Calculated properties

SevenNet-l3i5 (machine-learned potential) run on cubic AlMoNiW (F-43m) finished: volume = 14.4 Å³ per atom
PBE run on α-copper indium diselenide, uniaxial [001] strain of -3%, laterally clamped finished: calculated band gap = 0.00 eV [expt.: unstrained CuInSe2 (I-42d): band gap 1.01 eV]
HSE06 run on tetragonal AgOSSc (I-4m2) finished: calculated band gap = 1.06 eV
PET-OMat-S (machine-learned potential) run on alpha-magnesium sulfate, +0.8% strain applied along the [010] axis finished: energy relative to the unstrained cell = 0.273 meV/atom, uniaxial stress, positive in tension = 0.928 GPa
PBE+D3(BJ) run on orthorhombic ordered Mg0.75Zn0.25O (Cmmm), -2.4% strain applied along the [010] axis (remark: doubtful) finished: hole mass (harmonic mean over directions) = 1.318 m_e
r²SCAN run on orthorhombic ordered Si0.5Ge0.5O2 (Cmmm) finished: volume = 8.6 Å³ per atom
PET-MAD-S 1.6 (machine-learned potential) run on hexagonal Al5Co2 (P63/mmc), under biaxial strain of +1.6% in the (0001) plane finished: energy relative to the unstrained cell = 5.326 meV/atom, mean in-plane stress, positive in tension = 3.863 GPa
PBEsol run on tetragonal BaCPd2Te (P4mm), under biaxial strain of -3% in the (001) plane finished: density of states within about 0.2 eV of the Fermi level = 0.452 states/eV per atom, energy relative to the unstrained cell = 14.12 meV/atom, mean in-plane stress, positive in tension = -3.807 GPa
r²SCAN run on orthorhombic Ag3Al8Cu (C222), under biaxial strain of +0.8% in the (001) plane (remark: doubtful) finished: density of states within about 0.4 eV of the Fermi level = 0.302 states/eV per atom, energy relative to the unstrained cell = 1.079 meV/atom
PBEsol run on orthorhombic aluminum antimonide (Immm) finished: density of states within about 0.4 eV of the Fermi level = 0.339 states/eV per atom, energy relative to the zinc blende structure = 149.2 meV/atom
PBE run on trigonal Ge2Pt3SiTi3 (P3m1), under biaxial strain of +1% in the (0001) plane finished: lattice constant a = 4.254 Å, lattice constant c = 10.25 Å, density = 9.322 g/cm³, mean distance to the nearest neighbour = 2.563 Å, shortest distance from Pt to its first shell of neighbours = 2.524 Å, longest distance from Pt to its first shell of neighbours = 2.617 Å
revPBE run on tetragonal ordered AlAs0.5Sb0.5 (P-4m2) finished: bulk modulus = 54 GPa